Computed values

We ran HSEsol on I substituting for Te in Y3SnTe2 (space group Immm) (25% I) and found that its DOS near EF (about ±0.4 eV) is 0.369 states/eV per atom.

When a substitutional copper impurity at the palladium site (Cu(Pd)) in PdBaCl4 (space group Pbcn, orthorhombic) (1/4 substitution) is calculated with HSE06, the calculated largest spacing between adjacent energy levels near the Fermi level is 2.667 eV, the calculated occupied-unoccupied gap is 2.667 eV, the total magnetic moment per cell is 1 Bohr magnetons and the highest spin moment of any atom is 0.631 Bohr magnetons.

When a neutral nickel-site vacancy (V(Ni)) (10-fold site) in GaNi7P2 (space group I4/mmm, tetragonal) (50 atoms/cell) is calculated with HSE06, the DOS near EF (about ±0.4 eV) is 0.300 states/eV per atom.

When a (10-10)-oriented surface of Pb2Ti6O (space group P-3m1, trigonal) (film thickness 5.1 Å) is calculated with PBEsol+DMFT, the largest paramagnetic-state d-shell local moment at long times is 0.468 Bohr magnetons, the largest instantaneous d-electron local moment is 1.710 Bohr magnetons and the quasiparticle mass enhancement is 1.488.

We ran r²SCAN on a (1 0 0)-oriented surface of Au2CoLa5 (space group Pbam, orthorhombic) (film thickness 13.5 Å) and found that its γ_surf is 0.69 J/m^2.

We ran LDA on Sc2TiMnSi2 (space group P-4m2) and found that its DOS near EF (about ±0.2 eV) is 1.001 states/eV per atom, its spin polarisation near the Fermi level is -11.92 % and its highest spin moment of any atom is 0.755 Bohr magnetons.

We ran SCAN+rVV10 on TiW3 (space group Fm-3m) and found that its DOS near EF (about ±0.4 eV) is 0.798 states/eV per atom.

We ran PBEsol+DMFT on VNbMo2O10 (space group P4mm) and found that its largest paramagnetic-state d-shell local moment at long times is 0.632 Bohr magnetons and its largest instantaneous d-electron local moment is 1.593 Bohr magnetons.

We ran r²SCAN on a (1 0 1)-oriented surface of AlCr5 (space group P4/mmm, tetragonal) (film thickness 10.9 Å) (remark: doubtful) and found that its γ_surf is 2.43 J/m^2.

We ran vdW-DF3-opt2 on Cu3AsS4 (space group P-43m, cubic) and found that its DOS near EF (about ±0.4 eV) is 0.386 states/eV per atom.

When a (111) surface slab of Pb3Th (roughly 11 angstroms thick) is calculated with PBEsol, the electron work function is 3.73 eV.

We ran PBEsol on a neutral aluminum-site vacancy (V(Al)) (site 3 of 4) in Al2InPAs2 (space group P3m1, trigonal) (48 atoms/cell) and found that its highest spin moment of any atom is 0.268 Bohr magnetons.